Computed values

Formula  Space group  System  Functional  Static ε_r
MgZn5O6  P-3m1  at 12 GPa  GGA-PBEsol  17